| Formula | Case | Theory | Remark | Transition-state energy (relative to the separated reactants) [eV] | Activation barrier (from the adsorbed state) [eV] |
|---|---|---|---|---|---|
| bare TiN(100) slab | reaction [CH3O]* + Mo(cht)(CO)3 → [CH3O]Mo(cht)(CO)2* + CO (Mo(cht)(CO)3 = tricarbonyl(cycloheptatriene)molybdenum) at a full inhibitor layer of trimethoxy(propyl)silane (bound by Si(nPr)(OMe)3 → SiC5H13O2* + CH3O*; 1.7 per nm²), 1.78 nm² surface unit cell | rev-vdW-DF2//r2SCAN+rVV10 | not checked against measurements; a spectator ligand has slipped on or left its metal; an unconfirmed saddle | 1.28 | 1.89 |